* Cu [#225], O adatom on the (111) surface, unreconstructed vicinal (332) surface, close-packed B-type steps (triangular microfacet), terrace width 11.7 Å, one O atom per 7.6 Å of step length: r²SCAN+rVV10 on rescaled PBEsol geometries (remark: not checked against measurements) terrace-to-step segregation energy (lowest-energy site on each, positive for enrichment at steps) 0.29 eV, shift in step-edge energy per unit length for terrace-to-step transfer of oxygen -38 meV/Å, log10 of the step-to-terrace site occupancy ratio (most stable site of each, dilute Boltzmann estimate at 25 °C) 4.8, log10 of the step-to-terrace site occupancy ratio (most stable site of each, dilute Boltzmann estimate at 200 °C) 3.0, log10 of the step-to-terrace site occupancy ratio (most stable site of each, dilute Boltzmann estimate at 400 °C) 2.1